DFT results

Compound, System, Functional, Remark, Adsorption energy (negative if bound) [eV]
Si(OEt)4 adsorbed on a free monolayer of MoS2, molecularly adsorbed at 0.72 per nm², HSE06-D3//r2SCAN+rVV10, not checked against measurements, -1.01